Computed values

We ran LDA on a sheet of Ti2SbTe2 (R-3m) (2 layers) and found that its theoretical band-gap energy is 0.00 eV.
When the (110) surface of Y$_2$PtIn (No. 123) (12.5 Å thick film) is calculated with PBEsol, the average DOS within approximately ±0.2 eV of the Fermi level is 0.745 states/eV per atom.
We ran LDA on the (100) surface of AuSn (No. 62) (13.0 Å thick film) and found that its vacuum work function is 4.63 eV.
We ran r2SCAN on CaMg$_6$Zn$_6$ (No. 191) and found that its heat of formation is -0.14 eV per atom.